Calculated properties

At the r²SCAN + SOC level, free holes in orthorhombic CH4N3Rb (No. 62) shows a S (300 K, doping 1e+18 cm⁻³) of 623 μV K⁻¹, a S (300 K, doping 1e+19 cm⁻³) of 426 μV K⁻¹, a S (300 K, doping 1e+20 cm⁻³) of 234 μV K⁻¹ and a S (300 K, doping 1e+21 cm⁻³) of 84 μV K⁻¹.